1. CrSi [P213]: r²SCAN (remark: the magnetic order is undecided) magnetic moment per atom 0.30 Bohr magnetons per atom
2. Ta₂AlC MAX phase(10-10) slab: r²SCAN WF 4.02 eV